DFT results

Calculations on MnSrNa$_{2}$Br$_{8}$ [P2/m] with HSE06 hybrid DFT yield a theoretical direct gap E$_{g}$^dir of 0.80 eV.